Simulation summary

ωB97M-V//ωB97X-D3(BJ) gives the gas-phase oxidative addition W(CO)5 + GeH4 → WH(GeH3)(CO)5 (remark: this method missed its lab check on transition metals' reaction enthalpies; a species has a lower, rearranged form) a ΔH_rxn at 298 K of -78.9 kJ mol⁻¹, a ΔG_rxn (100 °C, 1 bar) of -30.8 kJ mol⁻¹, a ΔG_rxn (200 °C, 1 bar) of -17.5 kJ mol⁻¹, a ΔG_rxn (300 °C, 1 bar) of -4.4 kJ mol⁻¹ and a ΔG_rxn (400 °C, 1 bar) of 8.6 kJ mol⁻¹.
DD-PBE0 on HSE06 geometries gives nickel incorporated on the aluminum sublattice (NiAl) in aluminum nitride AlN (charge -1, spin 1, about Cs symmetry, nucleus: Al with 4 N at 1.84 to 1.91 Å, 3.09 Å from the atom with the most spin, mean of 2 alike) (remark: the isotropic part lacks core polarization) an isotropic ²⁷Al HFCC of 5.43 MHz and a ²⁷Al dipolar hyperfine coupling b (A∥ = a_iso + 2b) of 0.70 MHz.
DFT (r2SCAN) predicts that calcium incorporated on the molybdenum sublattice (CaMo) in molybdenum carbide MoC (P-6m2, hexagonal) has a Ca Bader charge of 1.22 e, a Ca magnetic moment of 0.11 μB, an Ω_rel of 7.3 Å3, a shortest Ca-C interatomic distance of 2.35 Å and a shortest Ca-Mo interatomic distance of 2.83 Å.
r2SCAN+rVV10 predicts that the etch step F2(g) → F (on 1 Cu) + F (on 3 Cu), with the surface's Cu-Cu and Cu-Cu formed, and Cu-Cu and Cu-Cu parted (F2 breaking its F-F bond) on bare Cu2O(111) (1.24 nm² cell) (remark: a state is metallic, and so sensitive to the k-mesh; the surface is metastable, as it has a lower form; charges from the smooth valence density) has a total Bader charge Q of the gas-derived atoms in the adsorbed-product structure of -1.45 e.
TASK on r2SCAN geometries gives GaAlAs2 in the P-4m2 structure with 6.25% substitution of Ga by Mg (6.8×10²⁰ cm⁻³) (ordered alloy, periodic array of neutral dopants, at the undoped r2SCAN lattice, no spin-orbit coupling) (remark: the same calculation in HSE06 missed its lab check) a calculated band gap change of the undoped host at the same hole concentration in a jellium background of 0.015 eV, an optical mass m_opt with the acceptors replaced by host atoms and jellium at the same hole count of 0.481 m_0 and a bare plasma energy of the undoped host with the same number of holes in jellium of 1.40 eV.
r2SCAN+rVV10 predicts that a hafnium adatom on gold (111) has a dTS(ad–Au), shortest, lowest-barrier hop of 2.51 Å, an adatom height at the transition state of the easiest hop, relative to the clean surface's outermost atom of 1.67 Å, a Bader charge at the saddle point for the most favorable hop of 1.61 e and a size of the adatom's Hirshfeld spin moment at the activated state of the easiest hop of 0.00 μB.
DFT (r2SCAN) gives Th diffusion along the coherent interface of Ir(111) with Ru(0001) (matched at 1:1 surface cells, rotated by 0°, Ru strained by 0.5% and 0.5%) (remark: this method missed its lab check; an idealized interface) a vacancy-mediated migration barrier of substitutional Th on Ir sites along [-101], as an Th–vacancy pair of 2.64 eV and a vacancy-mediated migration barrier of substitutional Th on Ir sites along [1-21], as an Th–vacancy pair of 2.64 eV.
B3LYP-D4/C-PCM gives the aqueous cleavage of the Zn-S bond of Zn(OH)(H2O)2-SH (a cluster model of ZnS) by HF (3 further explicit waters, etchant at 1 mol/L, a path on which the metal first binds the new group) (remark: this method missed its lab check; the metal has fewer neighbors than in many solids, so may react far more easily than its film; the metal may hold too few waters; ωB97M-V's barriers on metals are below measured ones) a Gibbs free energy rise ΔG (25 °C, between the two barrier-defining points of ωB97M-V) of 78.1 kJ mol⁻¹.
harmonic transition-state theory on optB88-vdW//rev-vdW-DF2 predicts that the decomposition of CH3CH2I* into C2H5* and I* over Ir(111) with MeCp preadsorbed at 1.9 × 10¹⁴ cm⁻² (1.61 nm² cell) (remark: the same calculation in rev-vdW-DF2 missed its lab check on clean surfaces' barriers; further bonds break past the saddle) has a log10 k_fwd (s⁻¹) at 200 °C of 9.0, a log10 k_fwd (s⁻¹) at 300 °C of 9.7, a log10 k_fwd (s⁻¹) at 400 °C of 10.1 and a log10 of the backward rate constant in site⁻¹ s⁻¹ at 300 °C and unit coverages of -0.7.
DFT (PBEsol) predicts that the Zr-Al compound ZrAl3 (I4/mmm, tetragonal) (D023 structure, in shear on (010) along [100], other stresses relaxed) has a true stress in shear at 1.4% strain of 1.52 GPa, a true stress in shear at 3.5% strain of 3.77 GPa, a true stress in shear at 7% strain of 7.35 GPa, a true stress in shear at 10.5% strain of 10.5 GPa, a true stress in shear at 14% strain of 13.1 GPa and a true stress in shear at 17.5% strain of 15.1 GPa.
r2SCAN ΔSCF on r2SCAN+rVV10 geometries gives a surface N atom (bonded to 3 Si; 2.0 Å below the adsorbate-free surface's top heavy atom; N-Si 1.76 to 1.77 Å) beside intact adsorbed O3 on clean β-Si3N4(10-10) slab (coverage 0.76 per nm²) (remark: its lab check passed, but had no case like this; a bond of the surface opens) a N 1s BE (vs. E_vac of the adsorbate-free surface, one-point calibration to experiment) of 403.56 eV, a N 1s relative binding energy (substrate line set to zero) of 0.05 eV, a N 1s XPS shift due to initial-state effects, measured from the substrate's own peak of 0.24 eV and a relaxation contribution to the N 1s chemical shift with respect to the substrate peak of -0.19 eV.
binary-encounter-Bethe (BEB) theory on G0W0 levels//ωB97X-D3(BJ) gives gaseous AsF3 (name: arsenic trifluoride) (remark: not checked against measurements) an electron impact energy at maximum σ_ion of 106 eV.
ωB97X-V predicts that the entrance-channel complex of the gas-phase ReCl5 + SiH2I2 → ReCl4I + SiH2ClI exchange reaction (triplet) has a Re–Cl distance (bond broken in the reaction) of 2.33 Å, a Re-Cl MBO (bond broken on reaction) of 0.95, a Si–I distance (bond broken in the reaction) of 2.47 Å, a Si-I MBO (bond broken on reaction) of 1.00, a r_Re–I (bond formed during the reaction) of 3.07 Å and a Mayer bond order (MBO) of the Re–I bond created during the reaction of 0.43.
DFT (r2SCAN) predicts that an O atom (bonded to 2 In and 2 Zn; 3.79 Å from the defect) at an O vacancy holding two H (charge +2; as one H on metal and a hydroxyl; the missing O was bonded to 3 In and 1 Zn; nearest metals In at 2.0 Å, Zn at 2.3 Å, In at 2.4 Å, In at 2.8 Å and Zn at 2.8 Å) in amorphous phase of In-Ga-Zn-O with 2:1:3 cation stoichiometry (remark: not checked against measurements; a learned potential made the glass; without the cell's charged background, about 0.2 eV higher per unit of positive charge; with the core hole its sign may differ) has an O 1s binding energy shift in the initial-state approximation, relative to the O mean in the pristine film of -0.24 eV and a change in the atom's initial-state O 1s binding energy on introducing the defect of 0.07 eV.
r2SCAN+rVV10//rev-vdW-DF2 gives the loss of one H atom from adsorbed CH2C(O)CHCHCHC to the Pt(111) surface, leaving CH2C(O)CCHCHC* and H* (remark: not checked against measurements) a ΔEr (each adsorbed species calculated separately) of 0.11 eV.
DFT (r2SCAN) predicts that a Zn atom (bonded to 4 O; 2.47 Å from the defect) at an O vacancy (charge +2; the missing O was bonded to 1 Ga and 2 Zn; nearest metals Zn at 1.8 Å, Ga at 2.4 Å, Zn at 2.5 Å, Zn at 2.7 Å and Ga at 2.8 Å) in amorphous phase of In-Ga-Zn-O with 1:3:6 cation stoichiometry (remark: such values missed their lab check; a learned potential made the glass; includes a lasting rearrangement of the glass) has a ⁶⁷Zn quadrupolar coupling constant C_Q of -30.2 MHz and an asymmetry parameter η of the electric field gradient tensor of 0.58.
HSE06 on r2SCAN+rVV10 geometries gives an oxygen vacancy located in the (11-20) 180° domain wall of wurtzite-structure ZnO (the armchair inversion boundary, charge 0, one defect per 116 Å² of wall, wall moving held flat) (remark: not checked against measurements) a ΔE‡ of the domain-wall step through the defect, easier direction of 0.957 eV, an Eb (wall step through the defect, harder direction) of 0.959 eV, a largest overall uphill energy for the domain wall to get past the defect, easier of the two directions of 1.077 eV, a largest overall uphill energy for the domain wall to get past the defect, harder of the two directions of 1.078 eV and an intrinsic domain-wall motion barrier (no defect) for the same wall area of 0.965 eV.
r2SCAN molecular dynamics predicts that the recoil ejection of N from the surface of N-modified Cu(111) (6.1 N nm⁻² added to the bare surface) (kick along the outward normal to the N atom, which has 4 N-Cu bonds to the surface and lies 0.16 Å below the highest atom, 0.66 nm² cell at 0 K, one trajectory after a recoil of 6.124 eV) has a largest force drawing N back toward the surface of 3.98 eV/Å, an upward shift of the nitrogen atom where the force is largest of 0.89 Å, an exit angle relative to the surface normal as the nitrogen breaks free of 28 degrees, a lateral kinetic energy of the N atom as it clears the surface of 0.08 eV, a kinetic energy of the substrate when N clears the surface of 0.27 eV and a maximum atomic displacement in the slab as the N atom clears the surface of 0.49 Å.
ωB97X-D3(BJ) predicts that the formation of Ir(SiHF2)(CO)4 from IrH(CO)4 and SiF2 via gas-phase insertion has a Hirshfeld charge of the iridium atom in the product of -0.03 e and a Hirshfeld charge of the silicon atom in the product of 0.35 e.
TASK gives an O vacancy near the interface of amorphous HfO2 on one-layer WSe2 (5.2 Å into the amorphous HfO2 from interface 1, at a site bonded to 4 Hf) (remark: one site in one model; a nearby site is lower; a lower state of another sort isn't counted; a lower structure may be missing; the same calculation in HSE06 missed its lab check) an effective correlation energy U for defect charge q = +1 of 0.07 eV.
r2SCAN+rVV10//rev-vdW-DF2 gives the elementary step Mo(NH)I3* → MoNI3* + H* on β-Mo2N(001) (Mo/N termination) (remark: this method puts whole depositions too far uphill; the program warned about an electronic state) a ΔEr (each adsorbed species calculated separately) of -0.22 eV.
TASK predicts that a Si vacancy near the HfO2/Si(001) interface (1.6 Å into the Si from interface 2, the lower (001) face of Si against HfO2, at a site bonded to 4 Si) (remark: one site in one model; the defect moves or rebonds away from this site; includes a wider rearrangement of the stack; not converged with the cell's size; a charge may be bound only by the small cell; the same calculation in HSE06 missed its lab check) has a thermodynamic transition level ε(+1/-1) relative to the Si valence band maximum of 0.45 eV.
DFT (r2SCAN) gives a Ga dangling bond (backed by three As) with added Cl near the interface of HfO2 on GaAs(110) (0.9 Å into the GaAs from interface 2, the lower (110) face of GaAs against HfO2) (remark: one site in one model; shallow levels aren't counted; a lower structure may be missing; the passivant also bonds to other atoms) a charge state with the lowest formation energy at every Fermi level in the GaAs gap of 0.00 e.
r2SCAN+rVV10 predicts that acetylacetone (enol) adsorbed on bare tetragonal SrTiO3(001), TiO2-ended (coverage 0.83 per nm², intact) (remark: the real surface's reconstruction is left out; at best metastable, as a reacted form is lower in r2SCAN+rVV10) has a ΔE_ads (negative means binding) of -1.56 eV.